Calculated properties

We ran DFT (r2SCAN) on a (111)-oriented surface of rhodium germanide (Rh3Ge7) [Im-3m] and found that its surface formation energy is 0.82 J/m².
We ran DFT (r2SCAN) on the Ni-Pt compound Ni7Pt3 [Pmm2] and found that its compression modulus is 222 GPa.
We ran DFT (r2SCAN) on a (100)-oriented surface of yttrium germanide (Y5Ge4) [Cmce] (remark: on (100), next to Ge and Y) and found that its r2SCAN energy of H2 fragments coadsorbed on neighboring sites is -1.14 eV.
When CaMgAl [Imma] is calculated with DFT (r2SCAN), the density ρ is 2.09 g/cm3, the energy relative to the most stable decomposition products is 35 meV per atom, the cohesive energy (E_coh) is 2.68 eV/atom and the D(EF) is 0.55 per eV per atom.
We ran r2SCAN+rVV10 on the (70-1) Cu3Ga3Te4Se2 surface [C2] and found that its surface formation energy is 0.54 J/m².
We ran DFT (r2SCAN) on a (100)-oriented surface of Ti-Pd-In compound TiPd3In [C2/c] (remark: on (100), O next to Ti, H to Pd and Ti) and found that its dissociation barrier of adsorbed H2O (r2SCAN) is 0.32 eV, its r2SCAN energy of H2O fragments coadsorbed on neighboring sites is -1.91 eV and its r2SCAN transition-state energy for H2O dissociation is -0.702 eV.
When Sc5SiS4 [I4/m] is calculated with DFT (r2SCAN), the modulus of elasticity in shear is 63 GPa and the Young modulus is 156 GPa.
When a (10-10)-oriented surface of potassium gallium oxide (K2Ga4O7) [P-31m] is calculated with r2SCAN+rVV10, the CBM depth below vacuum (semi-local functional) is 1.56 eV and the semilocal ionisation potential IP = E_vac − EV is 5.42 eV.